Q: What does HSE06@PBE give for HfZrS4 (P-3m1) ([1-100] axis strained uniaxially by -1.6%)?
A: The computed band gap is 1.6 eV.